DFT results

- lead selenide PbSe [P-3m1, no. 164], Va_Se^{0}, Pb-rich limit, 36-atom supercell: r²SCAN (remark: doubtful: the cells may differ in a second way, such as a distortion that only some of them made, so their differences needn't come from the stated change) E_f 0.76 eV
- Mn2SSe2 [R-3m, no. 166], ultrathin sheet, 1L: PBEsol+DMFT max. long-lived d moment (PM state) 3.840 μB, largest instantaneous d-shell magnetic moment 3.977 μB
- intermetallic VMnAl2 [F-43m, no. 216], (110) face, 4.1 Å thin film: PBEsol+DMFT max. long-lived d moment (PM state) 3.321 μB, largest instantaneous d-shell magnetic moment 3.511 μB
- intermetallic Fe4Al3 [I4/mmm, no. 139]: PBEsol (remark: without LO-TO splitting) top zone-centre optical mode 378 cm^-1
- tantalum niobium nitride Ta3Nb2N5 [P-6m2, no. 187], Ta_Nb^{0}, 40-atom host supercell: r²SCAN average outward breathing displacement of the defect's nearest neighbours -0.013 Å, maximum change in position of a host atom 0.014 Å
- intermetallic IrRh2Al4 [Cmmm, no. 65]: r²SCAN K0 184 GPa
- nickel copper oxide NiCu3O6 [Cmmm, no. 65], Cl_O (4-fold site), site fraction 1/18: TM (remark: doubtful: it includes the strain energy of another functional's geometry) substitution energy 0.93 eV
- intermetallic Ti2CrRh [P4/mmm, no. 123], (110) face, 10.6 Å thin film: r²SCAN mean nearest-neighbour distance 2.603 Å, vertical distance between the film's topmost and bottommost nuclei 8.726 Å, shortest interatomic contact 2.557 Å
- intermetallic Rh2AgZn3 [Cmmm, no. 65]: PBEsol electronic DOS in a window of about ±0.2 eV centered on the Fermi energy 0.163 states/eV per atom, Voigt–Reuss–Hill shear modulus 72.20 GPa, Hill-averaged Young's modulus 189.8 GPa, Poisson's ratio (Hill) 0.314, longitudinal acoustic velocity (polycrystalline average) 5.082 km/s, transverse elastic wave velocity in the polycrystal 2.646 km/s
- tungsten nickel boride W2NiB2 [Immm, no. 71], S_B, site fraction 1/14: r²SCAN a-axis lattice constant 3.213 Å, b 4.571 Å, cell parameter along the c axis 7.082 Å, d_avg (doped site to nearest atom) 2.121 Å, change in average atomic volume 1.634 %
- CuZn2P2O8 [P-1, no. 2]: SevenNet-0 (machine-learned potential) atomic volume 11.7 Å3/atom
- Ba2Pt6GeAs [R-3m]: MACE-MPA-0 (machine-learned potential) formation energy from the elements -0.66 eV/atom
- cesium cobalt fluoride CsCoF3 [P63/mmc, no. 194], (11-20) face, 9.3 Å thin film: r²SCAN (remark: doubtful: the reference from which the result counts may be unsound) specific surface energy 0.18 J m-2
- intermetallic CoCu3Al [I4mm, no. 107], (110) face, 7.5 Å thin film: HSE06 (remark: doubtful: the result may owe much to the strain of another method's geometry) total magnetic moment per atom 0.42 μB per atom
- intermetallic TiNbCu [P4/nmm, no. 129]: r²SCAN a-axis lattice constant 3.218 Å, cell parameter along the c axis 8.958 Å, density ρ 7.316 g/cm³, mean nearest-neighbour distance 2.676 Å, average distance from Nb to its 14 nearest neighbors 2.969 Å
- Co19PdB8P4 [C2/m, no. 12]: r²SCAN a-axis lattice constant 7.695 Å, b 9.999 Å, cell parameter along the c axis 7.717 Å
- W2B3 [Imm2], (100) surface, 7.6 Å film: PBEsol work function Φ 5.14 eV
- gold indium bismuth antimonide Au4InBiSb2 [I4/mmm, no. 139]: HSEsol electronic DOS in a window of about ±0.4 eV centered on the Fermi energy 0.401 states/eV per atom
- LaPdAuAg [R3m], neutral Pd vacancy, 32-atom cell: r2SCAN-L electronic DOS in a window of about ±0.4 eV centered on the Fermi energy 0.427 states/eV per atom
- calcium manganese iridium phosphide Ca2MnIr4P3 [P-4m2, no. 115]: r²SCAN (remark: not the ground state) electronic DOS in a window of about ±0.4 eV centered on the Fermi energy 0.446 states/eV per atom, near-EF spin polarization 4.44 %, largest atomic spin magnetic moment 3.725 μB
- hafnium tin selenide Hf2Sn3Se10 [C2/m, no. 12]: rVV10 atomic volume 26.7 Å3/atom
- Ag2SiTe3 [Cmc21, no. 36], (010) face, 3.8 Å thin film: WC E_vac − E_CBM 3.88 eV
- Sn3Ge3Si [Cm, no. 8], Va_Si^{0} (next to 1 Ge, 1 Si and 2 Sn), 42-atom host supercell: optB88-vdW (remark: doubtful: a label or description may not fit the structure that was computed) electronic DOS in a window of about ±0.4 eV centered on the Fermi energy 0.206 states/eV per atom
- Ta3Pd [Cmmm], (100) surface, 10.3 Å film: EAM (force field) specific surface energy 2.17 J m-2